Simulation summary

compound, system, method, remark, transition-state Ir–C bond length for the bond being broken [Å], magnitude of the imaginary frequency at the transition state in the rigid-slab approximation [cm-1], net adsorbate charge at the transition state from Bader analysis [e], zero-point energy correction to the forward activation energy [eV]
reaction Ir(C2H4)2(acac)* → Ir(C2H4)(acac)* + C2H4* on Ir(111) precovered with 23.0 B per nm², "1.61 nm² cell, acac: acetylacetonate", rev-vdW-DF2, the layer has a lower arrangement that the search missed; the search may have missed a lower arrangement of the layer; DFT didn't follow the whole path, 2.31, 69, -1.32, -0.02